First-principles data

Crystal; Symmetry; Case; Theory; Remark; Substitution energy E_sub [eV]
Sc2PdZn5; P21/m; Zr at the Sc position (Zr_Sc) (10-fold site), 1 in 8; PET-OMAD-S (machine-learned potential); -; 0.3
Sc3Si2; P4/mbm; Ni at the Si position (Ni_Si), 1 in 12; r²SCAN; -; 1.0
orthorhombic lanthanum titanium trioxide; Pnma; Sr at the La position (Sr_La), 1 in 8; PET-OMAD-S (machine-learned potential); -; -1.3
Sr5Bi3; P63/mcm; Ba substituting for Sr (3-fold site), 1 in 20; PBEsol; -; 0.0
K5PdO2I; P4/mmm; Ca substituting for K (14-fold site), 1 in 20; MACE-MPA-0 (machine-learned potential); -; -0.8
B3 beryllium selenide; -; Au at the Be position (Au_Be), 1 in 27; HSE06; -; 3.5
NbW3Se6Te2; Pm; Ta at the W position (Ta_W) (site 1 of 3), 1 in 6; rMS-RPBEl; doubtful: it includes the strain energy of another functional's geometry; -0.8
1T-titanium(IV) selenide; P-3m1; Ca at the Ti position (Ca_Ti), 1 in 9; rVV10; -; 0.7
In3GaSe2S2; P3m1; Al at the In position (Al_In) (site 4 of 6), 1 in 18; LDA; doubtful: it includes the strain energy of another functional's geometry; -0.7
In6P3AsSb2; Pm; Se at the P position (Se_P) (site 2 of 3), 1 in 6; PBEsol; doubtful: it includes the strain energy of another functional's geometry; -0.4
Ga3AlN2P2; Amm2; Hg at the Al position (Hg_Al), 1 in 4; r2SCAN+rVV10; doubtful; 3.2
SnGe12Si3; Pm; P substituting for Ge (site 9 of 12), 1 in 24; MACE-MPA-0 (machine-learned potential); -; 0.0